First-principles data

[TASK on r2SCAN+rVV10 geometries] hexagonal 2H-WSe₂ (P63/mmc) with W sites 3.12% occupied by Nb (5.0×10²⁰ dopants/cm³), layered bulk, neutral dopants in a periodic supercell, undoped r2SCAN+rVV10 lattice parameters, without SOC (remark: not checked against measurements): rms hole–defect scattering matrix element of the dopant multiplied by supercell volume Ω, for q = 0.95 Å⁻¹ at 0.27 eV from the valence band maximum = 36 eV Å³
[LAK on r2SCAN+rVV10 geometries] hexagonal 2H-MoS₂ (P63/mmc) with Mo sites 4.17% occupied by Nb (7.7×10²⁰ dopants/cm³), layered bulk, neutral dopants in a periodic supercell, undoped r2SCAN+rVV10 lattice parameters, without SOC (remark: not checked against measurements): rms hole–defect scattering matrix element of the dopant multiplied by supercell volume Ω, for q = 0.66 Å⁻¹ at 0.62 eV from the valence band maximum = 84 eV Å³